Ti₂GaAl in Pmmm, (1 1 0)-oriented surface, t_film = 9.3 Å; r2SCAN meta-GGA; vacuum work function 4.3 eV